DFT results

formula	symmetry	theory	remark	mixing enthalpy with respect to Immm Ti2O3 and Immm Ti2S3 [meV/atom]
Ti2SO2	C2	AM05+U	doubtful: it includes the strain energy of another functional's geometry	168.8